We ran DD-PBE0 on HSE06 geometries on the O-vacancy pair (O_N–V_B) in zinc-blende boron nitride (charge +1, spin 3/2, about C3v symmetry, nucleus: B with 4 N at 1.53 to 1.57 Å, 1.53 Å from the atom with the most spin, mean of 6 alike) (remark: a state with opposed spins is lower; not HSE06's ground state) and found that its a_iso(¹¹B) is -7.18 MHz, its dipolar hyperfine coupling T of ¹¹B (A∥ = a_iso + 2T) is 1.10 MHz, its CQ(¹¹B) is 0.25 MHz and its net unpaired spin inside the atomic Voronoi polyhedron is -0.006 electrons.